First-principles data

1. BaYNaSe3 [Cmcm, No. 63]: GGA-PBEsol CBM effective mass 0.50 m₀
2. Cd3MgS2Te2 [Pm, No. 6]: r²SCAN CBM effective mass 0.15 m₀